With GGA-PBE, we obtain for Fe2CuSb (I-42m, no. 121) a net spin moment of 1.2 μ_B/atom. With optB88-vdW, we obtain for CrMn3O8 (C2/m, no. 12) (-1.6% uniaxial strain along [001]) a net spin moment of 0.1 μ_B/atom. Calculations on Na2NiCl4 (I41/amd, no. 141) (+1.5% biaxial strain in the (001) plane) with GGA-PBEsol yield a net spin moment of 0.3 μ_B/atom. With DFT-LDA, we obtain for CrVO4-type PVO4 (Cmcm) (spins alternating (001) planes) a net spin moment of 0.0 μ_B/atom. With r²SCAN, we obtain for ZrVS4 (P-3m1, no. 164) a net spin moment of 0.2 μ_B/atom. With GGA-PBE, we obtain for SrFeCO2 (P4/mmm, no. 123) a net spin moment of 0.3 μ_B/atom. Calculations on NdTe (Fm-3m, no. 225) with HSE yield a net spin moment of 1.7 μ_B/atom. Calculations on CoPd5Ge2Si (Pm, no. 6) with GGA-PBE yield a net spin moment of 0.1 μ_B/atom.